crystal; space group; system; functional; remark; result
Zr3Ru2NiGa3; P-62m; (10-10) slab, thickness t = 18.4 Å; PBEsol; -; E_surf 2.20 J/m²
Rb2AlInBi2H2; Pm; -; HSE06; -; "theoretical density 5.075 g/cm3; mean nearest-neighbour distance 2.274 Å; average In nearest-neighbor distance 1.835 Å; average Al nearest-neighbor distance 1.651 Å"
Ga3AlP4; I2_12_12_1; In replacing Al (InAl), substituted fraction x = 1/4; r²SCAN; -; substitution energy E_sub 0.92 eV
baddeleyite-type TiO2; P21/c; Y substituting for Ti, 25% Y; PBEsol; -; "a-axis lattice constant 4.944 Å; b 5.026 Å; unit cell dimension c 5.226 Å; ⟨d_NN⟩ (dopant site, 7-fold coordination) 2.305 Å; ΔV/V (per-atom volumes) 11.77 %"
Au4Ag3CdIn; Cm; -; optB88-vdW; doubtful: it includes the strain energy of another functional's geometry; energy of mixing ΔE_mix (reference states: Au4Ag3In2 and Au4Ag3Cd2, both in space group C2/m) 4.719 meV/atom
Cr2Ni9Sn; P4/mmm; neutral Sn vacancy defect (VSn), 48-atom supercell, referenced to the pure elements; SevenNet-l3i5 (machine-learned potential); -; energy of formation 2.17 eV
Cs2RbK2CuSb2; R-3m; neutral Rb vacancy defect (VRb), 32-atom supercell, referenced to the pure elements; PBEsol; -; energy of formation 0.83 eV
GaSF; -; I replacing S (IS) in a sheet, substituted fraction x = 1/12; r²SCAN; doubtful; vacuum work function 3.05 eV
HgGaTeI; -; Cd replacing Ga (CdGa) in a sheet, substituted fraction x = 1/9; HISS; -; "calculated maximum bandgap in the neighbourhood of the Fermi energy 1.381 eV; calculated electronic gap between occupied and empty levels 0.784 eV; net spin magnetic moment per cell 1 μB; highest spin moment of any atom 0.189 μB"
rock-salt CeN; -; (110) slab, thickness t = 3.5 Å; PBEsol; -; E_surf 1.44 J/m²
ScPdIn2; C2/m; (110) slab, thickness t = 4.5 Å; HSE12; doubtful; electronic density of states near the Fermi level (within about 0.2 eV) 0.532 states/eV per atom
Cd4GeSe6; Cc; In replacing Cd (InCd) (site 2 of 4), substituted fraction x = 1/16; r²SCAN; -; substitution energy E_sub 0.76 eV
YScN2; R3m; neutral N interstitial (N(i)), 48-atom supercell, referenced to the pure elements; SevenNet-0 (machine-learned potential); -; energy of formation 2.28 eV
Rb2LiIrH6; P-3m1; (11-20) slab, thickness t = 5.9 Å; PBEsol; -; conduction band minimum below the vacuum level 1.43 eV
Zr3Ta3Al2C4; P3m1; neutral Zr vacancy defect (VZr) (site 1 of 3), periodic cell with 36 atoms; PBEsol; -; electronic density of states near the Fermi level (within about 0.4 eV) 0.320 states/eV per atom
Mg6PtIn2; P31m; Co replacing Pt (CoPt), substituted fraction x = 1/6; r²SCAN; -; substitution energy E_sub 3.04 eV